DFT results

Calculations on Pnma Sb2S3(100) on Pm-3m Ca3BiN(110) with r²SCAN+rVV10 yield a work of separation per unit area of 0.70 J/m², a smallest cross-interface atomic separation of 2.78 Å and an interface dipole Δ of 2.36 eV.
Calculations on Ag (111) on a Si₂N₂O (010) (sinoite type) substrate with r²SCAN+rVV10 yield a separation between the metal and substrate slabs of 1.92 Å.
Calculations on TiIr₃ (111)/LaZn₅ (0001) with r²SCAN+rVV10 yield a work of separation per unit area of 4.20 J/m², a smallest cross-interface atomic separation of 2.58 Å and a ΔΦ (TiIr₃ relative to LaZn₅) of 0.42 eV.
With r²SCAN+rVV10, we obtain for Pt (111) on a Sr-terminated SrVO₃ (001) (cubic perovskite type) substrate (remark: this method failed its lab check) an interface separation energy of 1.36 J/m², an effective work of adhesion min(W_sep, 2γ_metal) of 1.36 J/m² and a θc of 111 deg.
Calculations on a largely disordered Au₃Cr electrode on a-Al₂O₃, with 7 interfacial O atoms per nm² with r2SCAN (remark: a learned potential made the glass; this method failed its lab check) yield an effective workfunction Φ_eff of 6.113 eV.
With r²SCAN+rVV10 with HSE06 band edges, we obtain for the cubic ZnS (110)/KAs (001) heterojunction a VBO (ZnS relative to KAs) of -2.74 eV and a CBO (ZnS relative to KAs) of -0.68 eV.
Calculations on AlN (0001̄) contacted by NbB with r2SCAN yield a specific interface energy γi of 3.08 J/m².
Calculations on Re(0001) on V2O5(001) (shcherbinaite structure) with r²SCAN+rVV10 (remark: the interface didn't stay intact; this method failed its lab check) yield an interface separation energy of 1.50 J/m², an effective work of adhesion min(W_sep, 2γ_metal) of 1.50 J/m² and a θc of 122 deg.
With r2SCAN, we obtain for a-Lu₂O₃ on Ge (remark: a learned potential made the glass; this method failed its lab check) a ρ (insulator) of 9.266 g/cm³ and an ion-clamped dielectric constant of the insulator of 3.665.
Calculations on InAlAs₂ (110) contacted by Sn with r2SCAN yield a specific interface energy γi of 0.44 J/m².
Calculations on P63/mmc BN(0001) on P4/nmm AgLaOS(001) with r²SCAN+rVV10 with HSE06 band edges yield a VBO (BN relative to AgLaOS) of -2.69 eV and a CBO (BN relative to AgLaOS) of 0.43 eV.
Calculations on the Sb (0001)–ML BiOCl interface with r²SCAN+rVV10 yield an unrelaxed work of separation W_sep of 0.252 J/m², a sheet-to-surface distance of 2.994 Å, a WF of the contact of 4.480 eV and a vacuum level shift on adding the 2D layer of 0.163 eV.
Calculations on Rh (001) on a MgWO₄ (010) (wolframite type) substrate with r²SCAN+rVV10 with HSE06 band edges yield a barrier height ΦBn of 1.05 eV.
Calculations on Ge (001) contacted by Ni₃Sn₄ with r2SCAN yield a specific interface energy γi of 0.70 J/m².
Calculations on the hexagonal MoTe₂ (0001)/CdZnTe₂ (112) [zincblende (110)] heterojunction with r²SCAN+rVV10 with HSE06 band edges yield a VBO (MoTe₂ relative to CdZnTe₂) of 0.17 eV and a CBO (MoTe₂ relative to CdZnTe₂) of -0.16 eV.
With r²SCAN with HSE06 band edges, we obtain for CdZnTe₂ (001) contacted by Mo₃Si (remark: this method failed a lab check: a barrier's change between two contacts on one III–V crystal; this method failed a lab check: a barrier's change between two nitrides or other such compounds on Si or Ge) a barrier height ΦBn of 0.93 eV and a barrier height ΦBp of 0.54 eV.
With r²SCAN with HSE06 band edges, we obtain for InAlAs₂ (110) contacted by Nb₆C₅ (remark: this method failed its lab check) a barrier height ΦBn of 0.56 eV and a barrier height ΦBp of 0.80 eV.
With HSE06 + spin-orbit coupling, we obtain for In0.625Ga0.375P/In0.375Al0.625As0.6875P0.3125 on InP(001) a CBO (In₀.₃₇₅Al₀.₆₂₅As₀.₆₈₇₅P₀.₃₁₂₅ relative to In₀.₆₂₅Ga₀.₃₇₅P) of 0.380 eV, a VBO (In₀.₆₂₅Ga₀.₃₇₅P relative to In₀.₃₇₅Al₀.₆₂₅As₀.₆₈₇₅P₀.₃₁₂₅) of 0.046 eV, a calculated energy gap of In₀.₆₂₅Ga₀.₃₇₅P of 1.334 eV and a calculated energy gap of In₀.₃₇₅Al₀.₆₂₅As₀.₆₈₇₅P₀.₃₁₂₅ of 1.760 eV.
With r²SCAN+rVV10, we obtain for MgGeAs₂ (100)/ZnO (101̄0) a work of separation per unit area of 1.32 J/m², a smallest cross-interface atomic separation of 1.94 Å and an interface dipole Δ of 0.65 eV.
Calculations on LuPd (100)/AlGa₃N₄ (010) [wurtzite (11-20)] with r²SCAN+rVV10 (remark: this method failed a lab check: work of separation) yield a work of separation per unit area of 2.96 J/m².
Calculations on hexagonal C (0001)/CdTe (110) with r²SCAN+rVV10 (remark: this method failed a lab check: work of separation) yield a work of separation per unit area of 0.20 J/m².
Calculations on Si (110) contacted by Pt₃In with r²SCAN with HSE06 band edges (remark: this method failed its lab check) yield a barrier height ΦBn of 0.57 eV and a barrier height ΦBp of 0.55 eV.
Calculations on Pnma Co2Si(101) on P-6m2 InSe(0001) with r²SCAN+rVV10 yield a smallest cross-interface atomic separation of 2.22 Å and an interface dipole Δ of -0.04 eV.
Calculations on Si (001) contacted by TiSi, with Zn segregated at the interface with r2SCAN yield a specific interface energy γi of 1.51 J/m².
Calculations on interfacial Bi occupying the Si site in the C54-TiSi₂(311)/Si(111) contact (1.3×10¹⁴ cm⁻²) with r2SCAN (remark: the contact is strongly strained; an idealized interface; this method failed its lab check) yield a segregation energy relative to bulk silicon of -1.07 eV, a segregation energy from bulk C54-TiSi₂ of -1.19 eV and a dopant partitioning energy, C54-TiSi₂ relative to Si of 0.12 eV.
With r²SCAN with HSE06 band edges, we obtain for c-BN (001) contacted by NbPt₂ (remark: this method failed its lab check) a barrier height ΦBn of 3.41 eV and a barrier height ΦBp of 2.37 eV.
Experimentally, Au on C (diamond) has a work of adhesion of 0.12 J/m² (liquid metal, contact angle). With r²SCAN+rVV10, we obtain for Au(001) on C(001) (diamond structure) (remark: this method failed its lab check) an interface separation energy of 2.37 J/m² and an effective work of adhesion min(W_sep, 2γ_metal) of 2.37 J/m².
Calculations on a-Al₀.₆Mg₀.₄O₀.₉₅N₀.₂₄ on GaN with r2SCAN (remark: a learned potential made the glass) yield a ρ (insulator) of 2.835 g/cm³ and an ion-clamped dielectric constant of the insulator of 2.999.
Calculations on Ni₃S₂ (101̄1)/Sb₂S₃ (100) with r²SCAN+rVV10 with HSE06 band edges (remark: this method failed a lab check: a barrier's change between two metals on one substrate) yield a barrier height ΦBn of 0.50 eV and a barrier height ΦBp of 1.29 eV.
With r²SCAN+rVV10, we obtain for Sr₂SnS₄ (100)/hexagonal CdSe (101̄0) a work of separation per unit area of 0.40 J/m², a smallest cross-interface atomic separation of 2.55 Å and an interface dipole Δ of -0.97 eV.
Calculations on Rh (001) on a ZnO (112̄0) (wurtzite type) substrate with r²SCAN+rVV10 with HSE06 band edges yield a barrier height ΦBn of 0.43 eV.
With r²SCAN+rVV10, we obtain for Nb₃Ge (111)/Ni (111) a work of separation per unit area of 3.71 J/m², a smallest cross-interface atomic separation of 2.31 Å and a ΔΦ (Nb₃Ge relative to Ni) of -1.30 eV.